{"formula": "monoclinic ZnGaInO₄", "sg": "P2/m", "case": "vacancy-vacancy pair (VO–VO), with its cations ordered, on the O site with 3 In + 1 Zn neighbours at a mean 2.12 Å and the O site with 3 In + 1 Zn neighbours at a mean 2.12 Å, net spin 1 μB at charge +1 and 0 μB at charge 0, in a metastable form at charge 0", "xc": "DFT (r2SCAN)", "remark": "one charge is never the lowest (negative U); one charge would lose its carrier to a band; such energies were too low in their lab check", "vertical excitation energy from the defect level to the CBM, initial charge state 0 [eV]": 0.89, "vertical emission energy for radiative capture of a hole by the defect in charge state 0 [eV]": 0.91}
{"formula": "β-Ga2O3", "sg": "C2/m", "case": "Ag on Ga's site, on the Ga site with 6 O neighbours at a mean 2.00 Å, net spin 0 μB at charge +2 and 1 μB at charge +1", "xc": "DFT (r2SCAN)", "remark": "one charge would lose its carrier to a band; the host also self-traps holes; such energies were too low in their lab check", "vertical photoionisation energy for hole release from charge state +2 [eV]": 0.59}
{"formula": "β-Si₃N₄", "sg": "P6₃/m", "case": "arsenic atom occupying a nitrogen lattice site (AsN), on the N site with 3 Si neighbours at a mean 1.74 Å, net spin 1 μB at charge -1 and 0 μB at charge -2, in a metastable form at charge -2", "xc": "hybrid DFT (HSE06)", "remark": "one charge is never the lowest (negative U); such energies were too low in their lab check", "vertical excitation energy from the defect level to the CBM, initial charge state -2 [eV]": 2.58, "vertical emission energy for radiative capture of a hole by the defect in charge state -2 [eV]": 3.19}
{"formula": "4H-SiC", "sg": "P6₃mc", "case": "sulfur atom occupying a silicon lattice site (SSi), on the quasi-cubic site of Si, net spin 0 μB at charge 0 and 1 μB at charge -1, in a metastable form at charge 0", "xc": "hybrid DFT (HSE06)", "remark": "such energies were too low in their lab check", "vertical excitation energy from the defect level to the CBM, initial charge state -1 [eV]": 0.78, "vertical emission energy for radiative capture of a hole by the defect in charge state -1 [eV]": 2.36}
{"formula": "α-Al2O3", "sg": "R-3c", "case": "Ru on Al's site, net spin 1 μB at charge -4 and 0 μB at charge -5", "xc": "DD-r²SCAN", "remark": "one charge is never the lowest (negative U); an unsure charge correction; such values missed their lab check", "vertical excitation energy from the defect level to the CBM, initial charge state -5 [eV]": 2.73, "vertical emission energy for radiative capture of a hole by the defect in charge state -5 [eV]": 7.42}
{"formula": "α-quartz SiO₂", "sg": "P3₂21", "case": "iron interstitial defect (Feᵢ), net spin 3 μB at charge -1 and 2 μB at charge -2, in a metastable form at charge -1", "xc": "hybrid DFT (HSE06)", "remark": "such energies were too low in their lab check", "vertical excitation energy from the defect level to the CBM, initial charge state -2 [eV]": 2.57, "vertical emission energy for radiative capture of a hole by the defect in charge state -2 [eV]": 5.25}
{"formula": "m-HfO₂", "case": "silver atom occupying a hafnium lattice site (AgHf), net spin 0 μB at charge +1 and 1 μB at charge 0", "xc": "HISS", "remark": "one charge is never the lowest (negative U); the host also self-traps holes; such values missed their lab check", "vertical photoionisation energy for hole release from charge state +1 [eV]": 3.54}
{"formula": "zinc-blende SiGe", "sg": "F-43m", "case": "vacancy of Si, an ordered alloy, net spin 2 μB at charge -2 and 1 μB at charge -3", "xc": "hybrid DFT (HSE06)", "remark": "the spin is unsure; such energies were too low in their lab check", "vertical excitation energy from the defect level to the CBM, initial charge state -3 [eV]": 0.15, "vertical emission energy for radiative capture of a hole by the defect in charge state -3 [eV]": 0.94}